Q: What does HSE give for a germanium-for-iron substitution in tetragonal Fe₂B (space group #140) (1 in 16)?
A: The density of states within about 0.4 eV of the Fermi level is 0.282 states/eV per atom, the spin polarisation near the Fermi level is -20.94 %, the net spin moment of the cell is 38.84 μB and the largest spin moment on one atom is 2.917 μB.

Q: What does HSE12s give for a gold-for-aluminum substitution in α-Ti₃AlC₂ (1 in 8)?
A: The density of states within about 0.4 eV of the Fermi level is 0.262 states/eV per atom.

Q: What does HSE give for Ti₂Nb₂CN₃ (space group #12)?
A: The density of states within about 0.4 eV of the Fermi level is 0.252 states/eV per atom.

Q: What does GGA-PBEsol give for a lanthanum-for-scandium substitution in ScCu₂O₄ (space group #15) (1 in 4) (remark: doubtful: it relaxed to a cell whose proportions differ from the given one's by over 8%)?
A: The density of states within about 0.4 eV of the Fermi level is 0.407 states/eV per atom, the spin polarisation near the Fermi level is 22.32 %, the net spin moment of the cell is 3.133 μB and the largest spin moment on one atom is 0.239 μB.